[r²SCAN] CuIr [P4/nmm, #129], (110) surface, 7.7-Å-thick slab: calculated band gap = 0.00 eV
[HSE06] Rh₃Mn₂Sb [P-3m1, #164], (11-20) surface, 8.7-Å-thick slab: calculated band gap = 0.00 eV
[HISS] Au₄BaAs₂ [C2/m, #12]: calculated band gap = 0.00 eV
[HSE06] CuMo₄Nb₅ [P4/mmm, #123]: calculated band gap = 0.00 eV
[vdW-DF-C09] ordered Sb₂SSe₀.₅Te₁.₅ [Cm, #8], two-dimensional (2D) nanosheet, 1 layer thick: calculated band gap = 0.92 eV
[WC] AlBNP [P3m1, #156], (11-20) surface, 4.7-Å-thick slab: calculated band gap = 1.39 eV
[GW (G₀W₀@PBEsol)] calcium hexafluorotitanate [Fm-3m, #225], (001) surface, 12.3-Å-thick slab: calculated band gap = 10.00 eV
[r²SCAN+D3(BJ)-ATM] Rh₂YCa [P4/mmm, #123], (110) surface, 7.1-Å-thick slab: calculated band gap = 0.00 eV
[WC] Ga3PAs2 [C2221], (110) surface, 15.9 Å film: calculated band gap = 0.94 eV
[HSE06] Ba3NiRu2Ir3Sb6 [F222]: calculated band gap = 0.00 eV
[GGA-PBEsol] MgCd2STe2 [P3m1], (11-20) surface, 6.6 Å film: calculated band gap = 1.80 eV
[r²SCAN+rVV10] LiScZrCoCu2Al3 [Pm]: calculated band gap = 0.00 eV